Within LDA on rescaled PBEsol geometries, the step running along the [010] direction on the (100) facet of Co in Fm-3m, No. 225 (unreconstructed, one layer high, from the vicinal (501) surface with terraces 8.7 Å wide) (remark: such dipoles came out smaller than the few measured ones) is found to have an electric dipole moment of one repeat length of step (positive for work function change ΔΦ < 0) of 0.164 D.